MgO, nearest-neighbor Li_Mg–Ti_Mg pair, charge 0, spin 1/2, about Cs symmetry, nucleus: Li with 6 O at 2.08 to 2.24 Å, part of the defect, 3.0 Å from the atom with the most spin by PBEsol on HSE06 geometries => a_iso(⁷Li) -0.12 MHz, ⁷Li dipolar hyperfine coupling T (A∥ = a_iso + 2T) 1.06 MHz, quadrupole coupling constant χ(⁷Li) -0.02 MHz, integrated spin magnetization in the atom's Voronoi volume 0.001 electrons
β-Ga2O3 in C2/m, Li on Ga's site next to Si on Ga's site, charge +1, spin 1, on the Ga site with 4 O at a mean 1.84 Å and the Ga site with 4 O at a mean 1.84 Å, about C1 symmetry, nucleus: Li with 4 O at 1.84 to 1.97 Å, part of the defect, 1.97 Å from the atom with the most spin by r²SCAN on HSE06 geometries => a_iso(⁷Li) -2.88 MHz, ⁷Li dipolar hyperfine coupling T (A∥ = a_iso + 2T) -1.40 MHz, quadrupole coupling constant χ(⁷Li) -0.14 MHz, integrated spin magnetization in the atom's Voronoi volume -0.007 electrons